Q: What does r²SCAN with a full core hole give for an O atom (neighbours In at 2.13 Å (which has 5 O), In at 2.16 Å (5 O), Ga at 2.20 Å (5 O), In at 2.33 Å (5 O); 2.44 Å from the defect) at an O vacancy (charge +2; the missing O was bonded to 4 In; nearest metals In at 2.1 Å, In at 2.5 Å, In at 2.6 Å, In at 2.7 Å and Zn at 3.6 Å) in amorphous InGaZnO_x (In/Ga/Zn molar ratio 2/1/1) (remark: such values missed their lab check; a learned potential made the glass)?
A: The O K-edge absorption onset shift relative to the same atom without the defect is -0.27 eV and the centre-of-gravity shift of the O K-edge absorption spectrum with respect to the same atom in the defect-free cell is -0.28 eV.